formation of Mo(OH)2Cl2 from MoO2Cl2 and H2 via gas-phase addition | transition-state theory with Eckart tunneling on PBE0-D3(BJ)//ωB97X-D3(BJ) (remark: not checked against measurements; needs a change of spin, so may be far slower; may be far slower at low pressure; a path in another spin may be far faster) | log10 of the rate constant in cm³ molecule⁻¹ s⁻¹ (100 °C, singlet path, high-pressure limit): -37.3 | log10 of the rate constant in cm³ molecule⁻¹ s⁻¹ (200 °C, singlet path, high-pressure limit): -33.0 | log10 of the rate constant in cm³ molecule⁻¹ s⁻¹ (300 °C, singlet path, high-pressure limit): -29.6 | log10 of the rate constant in cm³ molecule⁻¹ s⁻¹ (400 °C, singlet path, high-pressure limit): -27.2
gas-phase abstraction Ru(cymene)(tmm) + H → Ru(cyclo[C(CH(CH2)(CH3))CHCHC(CH3)CHCH])(tmm) + H2, cymene: p-cymene, tmm: trimethylenemethane | transition-state theory with Eckart tunneling on PBE0-D3(BJ)//ωB97X-D3(BJ) (remark: not checked against measurements) | log10 of the rate constant in cm³ molecule⁻¹ s⁻¹ (100 °C, high-pressure limit): -14.5 | log10 of the rate constant in cm³ molecule⁻¹ s⁻¹ (200 °C, high-pressure limit): -13.8 | log10 of the rate constant in cm³ molecule⁻¹ s⁻¹ (300 °C, high-pressure limit): -13.2 | log10 of the rate constant in cm³ molecule⁻¹ s⁻¹ (400 °C, high-pressure limit): -12.8
ligand-exchange pathway from TiBr4 + SiH2Cl2 to TiHBr3 + SiHBrCl2 in the gas phase | transition-state theory with Eckart tunneling on r²SCAN-D4//ωB97X-D3(BJ) (remark: not checked against measurements; part of the path wasn't followed, so the barrier may be higher) | log10 of the rate constant in cm³ molecule⁻¹ s⁻¹ (100 °C, high-pressure limit): -29.6 | log10 of the rate constant in cm³ molecule⁻¹ s⁻¹ (200 °C, high-pressure limit): -26.5 | log10 of the rate constant in cm³ molecule⁻¹ s⁻¹ (300 °C, high-pressure limit): -24.4 | log10 of the rate constant in cm³ molecule⁻¹ s⁻¹ (400 °C, high-pressure limit): -22.9
ligand-exchange pathway from SiCl(CH3)3 + SiH2Cl2 to SiCl2(CH3)2 + SiH2ClCH3 in the gas phase | transition-state theory with Eckart tunneling on ωB97M-V//ωB97X-D3(BJ) (remark: not checked against measurements) | log10 of the rate constant in cm³ molecule⁻¹ s⁻¹ (100 °C, high-pressure limit): -48.0 | log10 of the rate constant in cm³ molecule⁻¹ s⁻¹ (200 °C, high-pressure limit): -41.2 | log10 of the rate constant in cm³ molecule⁻¹ s⁻¹ (300 °C, high-pressure limit): -36.7 | log10 of the rate constant in cm³ molecule⁻¹ s⁻¹ (400 °C, high-pressure limit): -33.5
the gas-phase abstraction MoO2Cl2 + SiCl3 → MoO2Cl + SiCl4 | transition-state theory with Eckart tunneling on PBE0-D3(BJ)//ωB97X-D3(BJ) (remark: not checked against measurements; overstated, as the saddle lies below the reactants) | log10 of the rate constant in cm³ molecule⁻¹ s⁻¹ (100 °C, high-pressure limit): -14.6 | log10 of the rate constant in cm³ molecule⁻¹ s⁻¹ (200 °C, high-pressure limit): -14.8 | log10 of the rate constant in cm³ molecule⁻¹ s⁻¹ (300 °C, high-pressure limit): -14.9 | log10 of the rate constant in cm³ molecule⁻¹ s⁻¹ (400 °C, high-pressure limit): -14.9
gas-phase oxidative addition Ir(EtCp) + CH4 → IrH(EtCp)(CH3) | transition-state theory with Eckart tunneling on CCSD(T)//ωB97X-D3(BJ) (remark: the same calculation in ωB97M-V missed its lab check on rates; needs a change of spin, so may be far slower; overstated, as the saddle lies below the reactants; may be far slower at low pressure; strong spin-orbit coupling is left out; its basis overbinds saddles with such heavy atoms, so the barrier is probably too low) | log10 of the rate constant in cm³ molecule⁻¹ s⁻¹ (100 °C, singlet path, high-pressure limit): -9.2 | log10 of the rate constant in cm³ molecule⁻¹ s⁻¹ (200 °C, singlet path, high-pressure limit): -9.2 | log10 of the rate constant in cm³ molecule⁻¹ s⁻¹ (300 °C, singlet path, high-pressure limit): -9.2 | log10 of the rate constant in cm³ molecule⁻¹ s⁻¹ (400 °C, singlet path, high-pressure limit): -9.2
gas-phase conversion of SiHCl3 to SiHCl2N(CH3)2 via protonolysis by HN(CH3)2 with release of HCl | transition-state theory with Eckart tunneling on ωB97M-V//ωB97X-D3(BJ) (remark: this method missed its lab check on rates) | log10 of the rate constant in cm³ molecule⁻¹ s⁻¹ (100 °C, high-pressure limit): -17.3 | log10 of the rate constant in cm³ molecule⁻¹ s⁻¹ (200 °C, high-pressure limit): -16.7 | log10 of the rate constant in cm³ molecule⁻¹ s⁻¹ (300 °C, high-pressure limit): -16.4 | log10 of the rate constant in cm³ molecule⁻¹ s⁻¹ (400 °C, high-pressure limit): -16.1
gas-phase oxidative addition of HCl to Pt(PF3)3 to form PtHCl(PF3)3 | transition-state theory with Eckart tunneling on ωB97M-V//ωB97X-D3(BJ) (remark: this method missed its lab check on rates; may be far slower at low pressure) | log10 of the rate constant in cm³ molecule⁻¹ s⁻¹ (100 °C, high-pressure limit): -21.2 | log10 of the rate constant in cm³ molecule⁻¹ s⁻¹ (200 °C, high-pressure limit): -19.6 | log10 of the rate constant in cm³ molecule⁻¹ s⁻¹ (300 °C, high-pressure limit): -18.5 | log10 of the rate constant in cm³ molecule⁻¹ s⁻¹ (400 °C, high-pressure limit): -17.7
gas-phase ligand exchange SiH3N(CH3)2 + Al(CH3)3 → SiH3CH3 + Al(N(CH3)2)(CH3)2 | transition-state theory with Eckart tunneling on PW6B95-D3(BJ)//ωB97X-D3(BJ) (remark: not checked against measurements; overstated, as the saddle lies below the reactants) | log10 of the rate constant in cm³ molecule⁻¹ s⁻¹ (100 °C, high-pressure limit): -17.6 | log10 of the rate constant in cm³ molecule⁻¹ s⁻¹ (200 °C, high-pressure limit): -17.3 | log10 of the rate constant in cm³ molecule⁻¹ s⁻¹ (300 °C, high-pressure limit): -17.1 | log10 of the rate constant in cm³ molecule⁻¹ s⁻¹ (400 °C, high-pressure limit): -16.8
gas-phase ligand exchange Rh(C2H4)2Cp + AlH3 → RhH(C2H4)2 + AlH2Cp | transition-state theory with Eckart tunneling on r²SCAN-D4//ωB97X-D3(BJ) (remark: not checked against measurements) | log10 of the rate constant in cm³ molecule⁻¹ s⁻¹ (100 °C, high-pressure limit): -17.9 | log10 of the rate constant in cm³ molecule⁻¹ s⁻¹ (200 °C, high-pressure limit): -15.9 | log10 of the rate constant in cm³ molecule⁻¹ s⁻¹ (300 °C, high-pressure limit): -15.2 | log10 of the rate constant in cm³ molecule⁻¹ s⁻¹ (400 °C, high-pressure limit): -15.0
the gas-phase ligand exchange SiH2Cl2 + SiH3N(CH3)2 → SiHCl2N(CH3)2 + SiH4 | transition-state theory with Eckart tunneling on r²SCAN-D4//ωB97X-D3(BJ) (remark: not checked against measurements; part of the path wasn't followed, so the barrier may be higher) | log10 of the rate constant in cm³ molecule⁻¹ s⁻¹ (100 °C, high-pressure limit): -25.2 | log10 of the rate constant in cm³ molecule⁻¹ s⁻¹ (200 °C, high-pressure limit): -23.2 | log10 of the rate constant in cm³ molecule⁻¹ s⁻¹ (300 °C, high-pressure limit): -21.9 | log10 of the rate constant in cm³ molecule⁻¹ s⁻¹ (400 °C, high-pressure limit): -20.9
gas-phase abstraction Ru(EtCp)(dmpd) + CH3 → Ru(CH3C(CH2)CHC(CH2)CH2)(EtCp) + CH4, dmpd: 2,4-dimethylpentadienyl | transition-state theory with Eckart tunneling on ωB97M-V//ωB97X-D3(BJ) (remark: not checked against measurements) | log10 of the rate constant in cm³ molecule⁻¹ s⁻¹ (100 °C, high-pressure limit): -18.6 | log10 of the rate constant in cm³ molecule⁻¹ s⁻¹ (200 °C, high-pressure limit): -17.7 | log10 of the rate constant in cm³ molecule⁻¹ s⁻¹ (300 °C, high-pressure limit): -16.9 | log10 of the rate constant in cm³ molecule⁻¹ s⁻¹ (400 °C, high-pressure limit): -16.4
gas-phase reaction Al(CH3)3 + Si(OH)(OSiH3)3 → Al(OSi(OSiH3)3)(CH3)2 + CH4, second reactant: a molecular model of a lone silanol; surface modeled: silica | transition-state theory with Eckart tunneling on PW6B95-D3(BJ)//ωB97X-D3(BJ) (remark: not checked against measurements; overstated, as the saddle lies below the reactants) | log10 of the rate constant in cm³ molecule⁻¹ s⁻¹ (100 °C, high-pressure limit): -12.2 | log10 of the rate constant in cm³ molecule⁻¹ s⁻¹ (200 °C, high-pressure limit): -13.0 | log10 of the rate constant in cm³ molecule⁻¹ s⁻¹ (300 °C, high-pressure limit): -13.5 | log10 of the rate constant in cm³ molecule⁻¹ s⁻¹ (400 °C, high-pressure limit): -13.9
gas-phase silylation reaction HfCl4 + SiHCl3 → Hf(SiCl3)Cl3 + HCl | transition-state theory with Eckart tunneling on ωB97M-V//ωB97X-D3(BJ) (remark: not checked against measurements) | log10 of the rate constant in cm³ molecule⁻¹ s⁻¹ (100 °C, high-pressure limit): -42.6 | log10 of the rate constant in cm³ molecule⁻¹ s⁻¹ (200 °C, high-pressure limit): -36.6 | log10 of the rate constant in cm³ molecule⁻¹ s⁻¹ (300 °C, high-pressure limit): -32.7 | log10 of the rate constant in cm³ molecule⁻¹ s⁻¹ (400 °C, high-pressure limit): -29.9
gas-phase conversion of WOCl4 to WO(HCOO)Cl3 via protonolysis by HCOOH with release of HCl | transition-state theory with Eckart tunneling on r²SCAN-D4//ωB97X-D3(BJ) (remark: the same calculation in ωB97M-V missed its lab check on rates; overstated, as the saddle lies below the reactants) | log10 of the rate constant in cm³ molecule⁻¹ s⁻¹ (100 °C, high-pressure limit): -13.1 | log10 of the rate constant in cm³ molecule⁻¹ s⁻¹ (200 °C, high-pressure limit): -13.3 | log10 of the rate constant in cm³ molecule⁻¹ s⁻¹ (300 °C, high-pressure limit): -13.3 | log10 of the rate constant in cm³ molecule⁻¹ s⁻¹ (400 °C, high-pressure limit): -13.3
gas-phase conversion of SiH2Cl2 to SiHCl2NHN(CH3)2 via protonolysis by (CH3)2NNH2 with release of H2 | transition-state theory with Eckart tunneling on CCSD(T)//ωB97X-D3(BJ) (remark: the same calculation in ωB97M-V missed its lab check on rates) | log10 of the rate constant in cm³ molecule⁻¹ s⁻¹ (100 °C, high-pressure limit): -35.3 | log10 of the rate constant in cm³ molecule⁻¹ s⁻¹ (200 °C, high-pressure limit): -31.3 | log10 of the rate constant in cm³ molecule⁻¹ s⁻¹ (300 °C, high-pressure limit): -28.6 | log10 of the rate constant in cm³ molecule⁻¹ s⁻¹ (400 °C, high-pressure limit): -26.6